Computed values

Ta4Ir5P5 in I-4 was studied in hybrid DFT (HSE06), where its calculated min. direct gap equals 1.66 eV. Within hybrid DFT (HSE06), monoclinic KAs₂Te in C2/c, monoclinic is found to have a calculated min. direct gap of 1.52 eV.